CHGNet 0.3.0 (machine-learned potential) gives stishovite (SiO2) (under an applied pressure of 9 GPa) an enthalpy relative to the P3121 phase of -38.12 meV/atom.

DFT (PBE) gives BPO4 (space group I-4) (at 15 GPa) an enthalpy relative to the P3121 phase of 18.10 meV/atom.

PBE+D2 predicts that Se (space group C2/m, no. 12) (under an applied pressure of 1.5 GPa) (remark: doubtful: it includes the strain energy of another functional's geometry) has an enthalpy relative to the P3121 phase of 90.41 meV/atom.

PET-OMat-S (machine-learned potential) predicts that AlSbO4 (space group C222_1, no. 20) (under an applied pressure of 1.5 GPa) has an enthalpy relative to the P3121 phase of 20.99 meV/atom.